Computed values

We ran GGA-PBE on the Cu₂NiSn(100) surface (Ama2, orthorhombic) (4.3 Å thick film) and found that its workfunction is 4.49 eV.